Calculated properties

compound & space group & case & method & remark & result \\
\hline
one K atom on free-standing pristine monolayer 1H-MoTe2 & - & where it lands, in a periodic sheet of 63 atoms & HSE06+rVV10 on r2SCAN+rVV10 geometries & the spin state depends on the k-mesh & highest filled level relative to the vacuum (on the atom's side) -3.19 eV; lowest empty level relative to the vacuum (on the atom's side) -2.78 eV \\
AlN & #186 & wurtzite phase, under pure shear stress on the (0001) plane in the [2-1-10] direction & DFT-r2SCAN & - & volume change (at 1.4% shear strain) 0.0 %; volume change (at 3.5% shear strain) 0.0 %; volume change (at 7% shear strain) 0.0 %; volume change (at 10.5% shear strain) -0.1 %; volume change (at 14% shear strain) -0.3 %; volume change (at 17.5% shear strain) -0.5 % \\
(011) wall between head-to-tail 90° domains in the polar o-phase (Pca21) of Zr$_{0.75}$Hf$_{0.25}$O$_{2}$ & - & a twin that exchanges b and c, by the operation (-a,c,b), cations ordered with one Hf in each 12-atom cell & HSE06 on r2SCAN+rVV10 geometries & not checked against measurements & wall energy 517.4 mJ/m²; barrier for the whole wall to move one step (with oxygen staying in its cation tetrahedron) 120.9 mJ/m² \\
ScAl & #221 & one O atom captured by the Al monovacancy, oxygen with 1 Al and 4 Sc in its coordination shell & PBEsol on rescaled r2SCAN geometries & not checked against measurements & binding energy of interstitial O to the vacancy (positive if they attract, without zero-point energy) 0.58 eV; binding energy of interstitial O to the vacancy (positive if they attract, with zero-point energy from r2SCAN) 0.58 eV \\
In-Ga-Zn oxide (amorphous, 4:2:3 metal atomic ratio) & - & Zn atom (neighbours O at 1.93, 1.95, 1.96 and 1.99 Å; nearest metal Zn at 2.99 Å; 4.02 Å from the defect) at interstitial H (charge 0; as H on metal; nearest metals Zn at 1.8 Å, Ga at 2.6 Å, Zn at 2.8 Å, In at 2.8 Å and In at 3.1 Å) & DFT-r2SCAN & a learned potential made the glass; the structure isn't a minimum in HSE06; the isotropic part lacks core polarization; this form is never the stable one in HSE06 & isotropic ⁶⁷Zn hyperfine coupling 0.6 MHz; principal ⁶⁷Zn hyperfine value (smallest in size) -0.3 MHz; principal ⁶⁷Zn hyperfine value (middle in size) -1.2 MHz; principal ⁶⁷Zn hyperfine value (largest in size) 3.5 MHz \\
a-InGaZnO$_{4}$ cooled at a rate of 270 × 10¹² K/s & - & Zn atom (bonded to 3 O; to 4 O without the defect; 2.68 Å from the defect) at an O vacancy (charge +2; the missing O was bonded to 1 In and 2 Zn; nearest metals Zn at 2.6 Å, Zn at 2.7 Å, In at 3.1 Å, Zn at 3.5 Å and Ga at 3.6 Å) & LAK on r2SCAN geometries & such values missed their lab check; a learned potential made the glass; includes a lasting rearrangement of the glass & quadrupole coupling C_Q of ⁶⁷Zn 53.2 MHz \\
gaseous BHEt2 & - & name: diethylborane & ωB97M-V//ωB97X-D3(BJ) & - & change in the cation's energy on relaxing from the neutral's geometry -0.81 eV \\
a regular Al-O bond near the interface of amorphous Al2O3 on amorphous InGa3Zn2O8 & - & 1.9 Å into the amorphous Al2O3 from interface 1, total charge 0, reaction: Al-O + H2 → Al-H + H-O & r2SCAN+rVV10 & one path at one site in one model; the bonds that change differ from those named; the end is hardly a minimum; not checked against measurements & energy of the final state relative to the neutral site alone and H2 in the gas 2.39 eV \\
surface-fluorinated β-Ga$_{2}$O$_{3}$(010), 11.6 F nm⁻² & - & reaction Ga* + 3 F* + 2 Hacnac(g) → Ga vacancy + GaF(acnac)2(g) + 2 HF(g) (acnac = 4-iminopent-2-en-2-olate) at a top Ga atom (originally bonded to 3 F and 2 O), simulation cell with a 1.37 nm² cross-section parallel to the surface & r2SCAN+rVV10 & this method missed its lab check on which materials etch; the surface is metastable, as it has a lower form & overall reaction energy per atom removed 3.75 eV \\
zincblende Si$_{0.5}$Ge$_{0.5}$ & - & B replacing Ge neighboring the Si vacancy (B$_\text{Ge}$–V$_\text{Si}$), an ordered alloy, charge 0, spin 1/2, about Cs symmetry, nucleus: Si with 4 Ge at 2.39 to 2.43 Å, 5.95 Å from the atom with the most spin, mean of 2 alike & PBEsol on HSE06 geometries & - & net spin on the atom (in its Voronoi cell) 0.031 electrons \\
α-quartz SiO$_{2}$ & - & Fe interstitial (Fe$_\text{i}$), μ$_{tot}$(q = +1) = 3 μB, μ$_{tot}$(q = 0) = 4 μB, q = +1 in a metastable atomic configuration & DFT-HSE06 & - & transition level above valence band (+1/0) 6.18 eV; transition level below conduction band (+1/0) 1.64 eV \\
one Mo adatom on Mo(110) with substitutional Au at x = 0.25 in the first atomic layer & - & - & RPBE & the same calculation in r2SCAN+rVV10 missed its lab check on metal adatoms; the adatom is metastable, as it's lower once it enters or rearranges the surface; the added element's arrangement is assumed & adsorption energy from the free atom (negative if bound) -4.668 eV \\
single Ru atom on freestanding pristine monolayer 1T-SnS$_{2}$ & - & adsorption site, 48-atom periodic sheet & r2SCAN+rVV10 & - & highest filled level relative to the vacuum (on the atom's side) -5.76 eV; lowest empty level relative to the vacuum (on the atom's side) -5.22 eV \\
monoclinic ZrO2 & P21/c & vacancy of O next to interstitial H, charge -2, spin 1/2, on the O site with 4 Zr at a mean 2.21 Å, about C1 symmetry, nucleus: Zr with 1 H at 1.98 Å and 6 O at 2.12 to 2.31 Å, 3.28 Å from the atom with the most spin & r2SCAN on HSE06 geometries & hardly checked against measurements for such a metal; the orbital term is left out, and may be large; the isotropic part lacks core polarization; in a test radical the isotropic part was over 25% off the all-electron value & axial ⁹¹Zr hyperfine coupling b (A∥ = a + 2b) -5.35 MHz \\
C vacancy close to the SiO$_{2}$/4H-SiC interface, SiO$_{2}$ covering both polar faces of the 4H-SiC & - & 4H-SiC(0001)/SiO$_{2}$, Si face, interface 1, 1.3 Å inside the SiC, site coordination 4 Si & DFT-HSE06 & one site in one model; the defect moves or rebonds away from this site; includes a wider rearrangement of the stack; this method missed its lab check & effective correlation energy U (charge +1) 0.06 eV; effective correlation energy U (charge 0) 1.33 eV \\
sellaite (MgF$_{2}$) & - & C interstitial (C$_\text{i}$) & r2SCAN with HSE06 band edges & a lower state may be missing; a further charge may be stable & highest stable charge 4 e \\
bond scission of adsorbed CH$_{2}$CHCHCHCHCHCC that gives CHCHCHCHCHCHCC* and H* on copper (111) & - & - & rev-vdW-DF2 & - & C-H distance in the transition state (breaking bond) 1.77 Å; magnitude of the transition state's imaginary frequency (rigid slab) 1031 cm-1; net Bader charge on the adsorbate in the transition state -1.18 e; zero-point correction to the forward barrier -0.20 eV \\
ordered Hf$_{0.5}$Zr$_{0.5}$O$_{2}$ & #2 & B replacing Zr (B$_\text{Zr}$), ordered alloy & DFT-HSE06 & not checked against measurements & highest stable charge 3 e; lowest stable charge -1 e \\
CH$_{3}$CH$_{2}$CH$_{2}$* → CH$_{3}$CHCH$_{2}$* + H* step on the Si-terminated IrSi(011) slab (axes b < a < c) & - & - & r2SCAN+rVV10//rev-vdW-DF2 & not checked against measurements & reaction energy (each species adsorbed separately) 0.24 eV \\
(001)Si/Al$_{2}$O$_{3}$ structure & - & O atom (bonded to 4 Al at 1.79 to 2.14 Å; 3.9 Å into the amorphous Al2O3 from the interface) in a stack & HSE06 ΔSCF & atoms' shifts narrowly missed their lab check; one small model of the interface & core-level O 1s binding-energy shift (relative to the mean line inside the amorphous Al2O3) -0.31 eV \\
Ge & - & N on a lattice site neighboring the H interstitial (N$_\text{Ge}$–H$_\text{i}$), at the measured lattice, charge 0, C3v symmetry, atom: the defect's N, with 1 H and 3 Ge as neighbours & DFT-r2SCAN & - & single-atom (Einstein) wavenumber (stiffest axis, with all other atoms held) 803 cm-1; single-atom (Einstein) wavenumber (middle axis, with all other atoms held) 419 cm-1; single-atom (Einstein) wavenumber (softest axis, with all other atoms held) 418 cm-1 \\
aqueous cleavage of the Sn-O bond of Sn(OH)3-OIn(OH)2(H2O) (a cluster model of an oxide of In, Ga, Zn or Sn, such as IGZO or ITO) by OH⁻ & - & hydrolysis in 1 M etchant with 3 extra explicit solvent waters & B3LYP-D4/C-PCM & this method missed its lab check; the metal has fewer neighbors than in many solids, so may react far more easily than its film; the metal may hold too few waters; ωB97M-V's barriers on metals are below measured ones; forms with a further bridge, which can be much lower, were left out & Gibbs energy rise at 25 °C (between the two points that set ωB97M-V's barrier) 41.1 kJ/mol \\
O-vacancy defect near the interface between Si$_{4}$O$_{5}$N$_{2}$ and Si(001) & - & 0.3 Å into the amorphous Si4O5N2 from interface 1, total charge 0, reaction: Si-Si + NH3 → Si-NH2 + H-Si & r2SCAN+rVV10 & one path at one site in one model; an end point may not be fully relaxed; not checked against measurements & energy of the initial state relative to the neutral site alone and NH3 in the gas -0.46 eV; energy of the final state relative to the neutral site alone and NH3 in the gas -1.13 eV \\
aluminum–germanium co-doped tetragonal ZrO$_{2}$ (P42/nmc), on 12.5% and 6.25% of cation sites respectively, with 3.12% of O sites vacant as compensation & - & zero pressure, one Zr$_{26}$Al$_{4}$Ge$_{2}$O$_{62}$ SQS & r2SCAN+rVV10 & not checked against measurements; the tetragonal cell is distorted, and is tetragonal only on average & shortest edge of the pseudocubic cell 5.035 Å; middle edge of the pseudocubic cell 5.043 Å; longest edge of the pseudocubic cell 5.180 Å \\
Al$_{6}$Re & #63 & Al vacancy (V$_\text{Al}$), aluminum site at Wyckoff position 8e & DFT-r2SCAN & - & relaxation volume (224-site supercell) -2.4 Å³; distance from the vacant site to the nearest Al atom 2.50 Å \\
interstitial H at the coincidence interface of Si-terminated CoSi2(111) with two sheets of graphene & - & one solute atom in 1.10 nm², cells matched 3:7 at the surfaces, in-plane twist 10.9°, graphene strains 0.1% and 0.1% & r2SCAN+rVV10 & not checked against measurements; an idealized interface, with no sites tried inside the graphene & segregation energy from an interstitial site in bulk CoSi2 (negative if bound) (most stable site) -1.40 eV \\
one Au adatom on free-standing monolayer 1H-MoS$_{2}$ with two S vacancies, one per face at the closest possible separation, under 2% biaxial tensile strain & - & - & rev-vdW-DF2 on r2SCAN+rVV10 geometries & the same calculation in r2SCAN+rVV10 missed its lab check; the top is a crossing of two electronic states & energy relative to the free atom (at the transition state for passing through) -0.82 eV; energy relative to an adatom on the pristine sheet (at the transition state for passing through) 0.10 eV \\
Mo on Si's site in a stack of amorphous SiO2 between Mo(110) electrodes with 1.8 more O per nm² & - & 2.4 Å from the electrode's outer plane at interface 1, at a site bonded to 4 O, 8.9×10¹³ per cm² & DFT-r2SCAN & one site in one model; includes another atom's leaving its site; includes a wider rearrangement of the stack; not checked against measurements & formation energy at the electrode's Fermi level (against bcc Mo and Si) 2.22 eV \\
gas-phase dissociation ZrCl3(OSiMe3)⁺ → ZrCl2(OSiMe3)⁺ (rearranged) + Cl & - & - & ωB97M-V//ωB97X-D3(BJ) & not checked against measurements & dissociation energy at 0 K 2.08 eV \\
the reaction SiCl2CH3* → CH3* + SiCl2* on Ir(111) & - & - & harmonic transition-state theory on RPBE//rev-vdW-DF2 & - & log10 of the forward rate constant in s⁻¹ (200 °C) 4.1; log10 of the forward rate constant in s⁻¹ (300 °C) 5.5; log10 of the forward rate constant in s⁻¹ (400 °C) 6.5; log10 of the backward rate constant in s⁻¹ (300 °C, per site at unit coverages) 3.9 \\
O vacancy near the amorphous Hf$_{0.5}$Zr$_{0.5}$O$_{2}$/amorphous SiO$_{2}$ interface & - & distance to interface 1 = 0.3 Å, in a-Hf$_{0.5}$Zr$_{0.5}$O$_{2}$, nearest neighbors 1 × Si, 1 × Zr & HISS & one site in one model; a metastable level in HSE06; the same calculation in HSE06 missed its lab check & transition level above valence band of amorphous Hf0.5Zr0.5O2 (+1/0) 3.02 eV \\
initially bare Al(110), after adsorbing 6.7 I per nm² & - & 0.90 nm² cell & r2SCAN+rVV10 & - & mean Bader charge before the modification (surface Al bonded to 1 I of the added atoms) -0.07 e; mean Bader charge after the modification (surface Al bonded to 1 I of the added atoms) 0.43 e; mean length of the intact back bonds to Al before the modification (surface Al bonded to 1 I of the added atoms) 2.789 Å; mean length of the intact back bonds to Al after the modification (surface Al bonded to 1 I of the added atoms) 2.796 Å \\